1. the reaction 10/3 RhAl(s) + [RhCl(CO)2]2(g) → 4/3 Al2O3(s) + 2/3 AlCl3(s) + 16/3 Rh(s) + 4 C(s): rev-vdW-DF2 (remark: this method missed its lab check, putting depositions too far uphill) ΔE_elec of reaction -11.28 eV, free energy change of the reaction at 200 °C, 1 bar of each gas -9.31 eV, free energy change of the reaction at 300 °C, 1 bar of each gas -8.92 eV, free energy change of the reaction at 400 °C, 1 bar of each gas -8.53 eV
2. reaction Ir(CH2CHCH2)3(g) + Al(C2H5)3(g) → IrAl(s) + 15/2 C2H4(g): r2SCAN+rVV10//rev-vdW-DF2 (remark: this method missed its lab check, putting depositions too far uphill) ΔE_elec of reaction 0.88 eV, free energy change of the reaction at 200 °C, 1 bar of each gas -3.41 eV, free energy change of the reaction at 300 °C, 1 bar of each gas -4.22 eV, free energy change of the reaction at 400 °C, 1 bar of each gas -5.02 eV
3. reaction Ti(CH3)2Cp2(g) + 7/2 [Al(N(CH3)2)3]2(g) → Al3Ti(s) + 2 Al(N(CH3)2)2(CH3)(g) + 2 AlCp(g) + 17 CH3NCH2(g) + 17/2 H2(g): rev-vdW-DF2 (remark: this method missed its lab check, putting depositions too far uphill) ΔE_elec of reaction 32.84 eV, free energy change of the reaction at 200 °C, 1 bar of each gas 10.26 eV, free energy change of the reaction at 300 °C, 1 bar of each gas 6.26 eV, free energy change of the reaction at 400 °C, 1 bar of each gas 2.26 eV
4. reaction CoCl2(g) → Co(s) + Cl2(g): RPBE//rev-vdW-DF2 (remark: this method missed its lab check, putting depositions too far uphill) ΔE_elec of reaction 0.88 eV, free energy change of the reaction at 200 °C, 1 bar of each gas 1.10 eV, free energy change of the reaction at 300 °C, 1 bar of each gas 1.14 eV, free energy change of the reaction at 400 °C, 1 bar of each gas 1.19 eV
5. the reaction 5 Ni(acac)2(g) + 13 Al(C2H5)3(g) → Ni5Al3(s) + 10 Al(C2H5)2(acac)(g) + 19 C2H4(g) + 19/2 H2(g), acac: acetylacetonate: RPBE//rev-vdW-DF2 (remark: this method missed its lab check, putting depositions too far uphill) ΔE_elec of reaction -9.83 eV, free energy change of the reaction at 200 °C, 1 bar of each gas -24.17 eV, free energy change of the reaction at 300 °C, 1 bar of each gas -26.65 eV, free energy change of the reaction at 400 °C, 1 bar of each gas -29.11 eV
6. reaction Mo(CH2CHCH2)Cp(CO)2(g) + 18 H2O(g) → Mo(s) + 10 CO2(g) + 23 H2(g): r2SCAN+rVV10//rev-vdW-DF2 (remark: this method missed its lab check, putting depositions too far uphill) ΔE_elec of reaction 9.14 eV, free energy change of the reaction at 200 °C, 1 bar of each gas -1.86 eV, free energy change of the reaction at 300 °C, 1 bar of each gas -3.32 eV, free energy change of the reaction at 400 °C, 1 bar of each gas -4.84 eV
7. reaction Ru(cymene)(chd)(g) + 43/2 O2(g) → Ru(s) + 16 CO2(g) + 11 H2O(g), chd: 1,3-cyclohexadiene, cymene: p-cymene: rev-vdW-DF2 (remark: this method missed its lab check, putting depositions too far uphill) ΔE_elec of reaction -88.43 eV, free energy change of the reaction at 200 °C, 1 bar of each gas -90.76 eV, free energy change of the reaction at 300 °C, 1 bar of each gas -91.35 eV, free energy change of the reaction at 400 °C, 1 bar of each gas -91.94 eV
8. reaction Rh(CH2CHCH2)(CO)2(g) + 1/2 H2(g) → Rh(s) + CH3CHCH2(g) + 2 CO(g): RPBE//rev-vdW-DF2 (remark: this method missed its lab check, putting depositions too far uphill) ΔE_elec of reaction 0.76 eV, free energy change of the reaction at 200 °C, 1 bar of each gas -0.31 eV, free energy change of the reaction at 300 °C, 1 bar of each gas -0.53 eV, free energy change of the reaction at 400 °C, 1 bar of each gas -0.74 eV
9. reaction 6 Al(N(CH3)2)3(g) + 1/2 [ScI3]2(g) → Al3Sc(s) + 3 AlI(g) + 18 CH3NCH2(g) + 9 H2(g): r2SCAN+rVV10//rev-vdW-DF2 (remark: this method missed its lab check, putting depositions too far uphill) ΔE_elec of reaction 34.39 eV, free energy change of the reaction at 200 °C, 1 bar of each gas 14.15 eV, free energy change of the reaction at 300 °C, 1 bar of each gas 10.63 eV, free energy change of the reaction at 400 °C, 1 bar of each gas 7.08 eV
10. reaction Ir(acac)3(g) + 21/2 O2(g) → Ir(s) + 9 CO2(g) + 6 CO(g) + 15/2 H2(g) + 3 H2O(g), acac: acetylacetonate: r2SCAN+rVV10//rev-vdW-DF2 (remark: this method missed its lab check, putting depositions too far uphill) ΔE_elec of reaction -32.14 eV, free energy change of the reaction at 200 °C, 1 bar of each gas -42.97 eV, free energy change of the reaction at 300 °C, 1 bar of each gas -44.87 eV, free energy change of the reaction at 400 °C, 1 bar of each gas -46.79 eV
11. reaction 4 PtSi(s) + PtCl2(CO)2(g) → 5/2 Pt2Si(s) + SiO2(s) + 2 C(s) + 1/2 SiCl4(g): RPBE//rev-vdW-DF2 (remark: this method missed its lab check, putting depositions too far uphill) ΔE_elec of reaction -6.26 eV, free energy change of the reaction at 200 °C, 1 bar of each gas -5.24 eV, free energy change of the reaction at 300 °C, 1 bar of each gas -5.05 eV, free energy change of the reaction at 400 °C, 1 bar of each gas -4.85 eV
12. reaction 2 RuCp2(g) + 3 SiH3N(CH3)2(g) → Ru2Si3(s) + 3 CH3NCH2(g) + 10 C2H2(g) + 6 H2(g): RPBE//rev-vdW-DF2 (remark: this method missed its lab check, putting depositions too far uphill) ΔE_elec of reaction 19.95 eV, free energy change of the reaction at 200 °C, 1 bar of each gas 8.23 eV, free energy change of the reaction at 300 °C, 1 bar of each gas 6.11 eV, free energy change of the reaction at 400 °C, 1 bar of each gas 3.97 eV
13. reaction MoF6(g) + 7 SiHCl3(g) → MoSi2(s) + 7/2 SiCl4(g) + 3/2 SiF4(g) + 7 HCl(g): r2SCAN+rVV10//rev-vdW-DF2 (remark: this method missed its lab check, putting depositions too far uphill) ΔE_elec of reaction -2.48 eV, free energy change of the reaction at 200 °C, 1 bar of each gas -4.61 eV, free energy change of the reaction at 300 °C, 1 bar of each gas -5.03 eV, free energy change of the reaction at 400 °C, 1 bar of each gas -5.44 eV
14. reaction TaCp(CO)4(g) + 2 SiH4(g) → TaSi2(s) + 5/3 CH3CHCH2(g) + 4 CO(g) + 3/2 H2(g): r2SCAN+rVV10//rev-vdW-DF2 (remark: this method missed its lab check, putting depositions too far uphill) ΔE_elec of reaction 0.94 eV, free energy change of the reaction at 200 °C, 1 bar of each gas -1.85 eV, free energy change of the reaction at 300 °C, 1 bar of each gas -2.45 eV, free energy change of the reaction at 400 °C, 1 bar of each gas -3.04 eV
15. reaction 21/13 Al3Ta(s) + Al(C2H5)3(g) → 19/13 Al4C3(s) + 21/13 TaC(s) + 15/2 H2(g): RPBE//rev-vdW-DF2 (remark: this method missed its lab check, putting depositions too far uphill) ΔE_elec of reaction 2.08 eV, free energy change of the reaction at 200 °C, 1 bar of each gas -2.62 eV, free energy change of the reaction at 300 °C, 1 bar of each gas -3.27 eV, free energy change of the reaction at 400 °C, 1 bar of each gas -3.93 eV
16. reaction Ni(dmap)2(g) + SiHCl3(g) + H2(g) → NiSi(s) + CH3N(CH3)CH2C(CH3)O(g) + CH3CHCH2(g) + CH3NCH2(g) + 3 HCl(g) + H2O(g), dmap: 1-dimethylamino-2-propoxide: RPBE//rev-vdW-DF2 (remark: this method missed its lab check, putting depositions too far uphill) ΔE_elec of reaction 1.36 eV, free energy change of the reaction at 200 °C, 1 bar of each gas -2.46 eV, free energy change of the reaction at 300 °C, 1 bar of each gas -3.19 eV, free energy change of the reaction at 400 °C, 1 bar of each gas -3.91 eV
17. reaction NbH3Cp2(g) + 4 SiH4(g) → NbSi2(s) + 2 cyclo[CH(SiH3)CHCHCHCH](g) + 13/2 H2(g): optB88-vdW//rev-vdW-DF2 (remark: this method missed its lab check, putting depositions too far uphill) ΔE_elec of reaction -0.46 eV, free energy change of the reaction at 200 °C, 1 bar of each gas -2.62 eV, free energy change of the reaction at 300 °C, 1 bar of each gas -3.03 eV, free energy change of the reaction at 400 °C, 1 bar of each gas -3.46 eV
18. reaction 1/2 Co2(CO)8(g) + 2/3 Si3H8(g) → CoSi2(s) + 4 CO(g) + 8/3 H2(g): rev-vdW-DF2 (remark: this method missed its lab check, putting depositions too far uphill) ΔE_elec of reaction 1.32 eV, free energy change of the reaction at 200 °C, 1 bar of each gas -2.28 eV, free energy change of the reaction at 300 °C, 1 bar of each gas -2.96 eV, free energy change of the reaction at 400 °C, 1 bar of each gas -3.64 eV
19. reaction RuCl2(CO)3(g) + 4 [AlH(CH3)2]2(g) → RuAl6(s) + 2 AlCl(g) + 3 CO(g) + 4 H2(g) + 16 CH3(g): RPBE//rev-vdW-DF2 (remark: this method missed its lab check, putting depositions too far uphill) ΔE_elec of reaction 29.38 eV, free energy change of the reaction at 200 °C, 1 bar of each gas 14.54 eV, free energy change of the reaction at 300 °C, 1 bar of each gas 11.85 eV, free energy change of the reaction at 400 °C, 1 bar of each gas 9.19 eV
20. reaction Si2H6(g) → 2 Si(s) + 3 H2(g): r2SCAN+rVV10//rev-vdW-DF2 (remark: not checked against measurements) ΔE_elec of reaction -0.48 eV, free energy change of the reaction at 200 °C, 1 bar of each gas -1.46 eV, free energy change of the reaction at 300 °C, 1 bar of each gas -1.64 eV, free energy change of the reaction at 400 °C, 1 bar of each gas -1.82 eV
21. reaction Co(EtCp)2(g) → Co(s) + 19/2 C(s) + 9/2 CH4(g): r2SCAN+rVV10//rev-vdW-DF2 (remark: this method missed its lab check, putting depositions too far uphill) ΔE_elec of reaction -5.29 eV, free energy change of the reaction at 200 °C, 1 bar of each gas -7.42 eV, free energy change of the reaction at 300 °C, 1 bar of each gas -7.81 eV, free energy change of the reaction at 400 °C, 1 bar of each gas -8.19 eV
22. reaction Ti(N(CH3)2)4(g) + Si2Cl6(g) + H2(g) → TiSi2(s) + 4 CH3NCH2(g) + 6 HCl(g): optB88-vdW//rev-vdW-DF2 (remark: this method missed its lab check, putting depositions too far uphill) ΔE_elec of reaction 9.96 eV, free energy change of the reaction at 200 °C, 1 bar of each gas 4.45 eV, free energy change of the reaction at 300 °C, 1 bar of each gas 3.45 eV, free energy change of the reaction at 400 °C, 1 bar of each gas 2.45 eV
23. reaction 11 NiSi2(s) + NiCp2(g) → 12 NiSi(s) + 10 SiC(s) + 5 H2(g): RPBE//rev-vdW-DF2 (remark: this method missed its lab check, putting depositions too far uphill) ΔE_elec of reaction -5.39 eV, free energy change of the reaction at 200 °C, 1 bar of each gas -7.73 eV, free energy change of the reaction at 300 °C, 1 bar of each gas -7.99 eV, free energy change of the reaction at 400 °C, 1 bar of each gas -8.26 eV
24. reaction 1/3 [CuI]3(g) → Cu(s) + 1/2 I2(g): RPBE//rev-vdW-DF2 (remark: this method missed its lab check, putting depositions too far uphill) ΔE_elec of reaction 0.40 eV, free energy change of the reaction at 200 °C, 1 bar of each gas 0.38 eV, free energy change of the reaction at 300 °C, 1 bar of each gas 0.37 eV, free energy change of the reaction at 400 °C, 1 bar of each gas 0.37 eV
25. the reaction Ru(acac)3(g) + SiH3N(CH3)2(g) → RuSi(s) + 6/5 CH2CCCCH2(g) + CH3NCH2(g) + 3 CH3CHO(g) + 3 CO(g) + 41/10 H2(g), acac: acetylacetonate: r2SCAN+rVV10//rev-vdW-DF2 (remark: this method missed its lab check, putting depositions too far uphill) ΔE_elec of reaction 11.20 eV, free energy change of the reaction at 200 °C, 1 bar of each gas 2.35 eV, free energy change of the reaction at 300 °C, 1 bar of each gas 0.78 eV, free energy change of the reaction at 400 °C, 1 bar of each gas -0.79 eV
26. reaction Rh(acac)(CO)2(g) + AlI3(g) + 1/2 H2(g) → RhAl(s) + CH3CCC(CH3)O(g) + 2 CO(g) + 3/2 I2(g) + H2O(g), acac: acetylacetonate: RPBE//rev-vdW-DF2 (remark: this method missed its lab check, putting depositions too far uphill) ΔE_elec of reaction 3.58 eV, free energy change of the reaction at 200 °C, 1 bar of each gas 1.24 eV, free energy change of the reaction at 300 °C, 1 bar of each gas 0.78 eV, free energy change of the reaction at 400 °C, 1 bar of each gas 0.33 eV
27. reaction 49/6 NiAl(s) + Ni(acac)2(g) → 11/6 Ni5Al3(s) + 4/3 Al2O3(s) + 13/2 C(s) + 7/2 CH4(g), acac: acetylacetonate: r2SCAN+rVV10//rev-vdW-DF2 (remark: this method missed its lab check, putting depositions too far uphill) ΔE_elec of reaction -14.56 eV, free energy change of the reaction at 200 °C, 1 bar of each gas -15.47 eV, free energy change of the reaction at 300 °C, 1 bar of each gas -15.61 eV, free energy change of the reaction at 400 °C, 1 bar of each gas -15.74 eV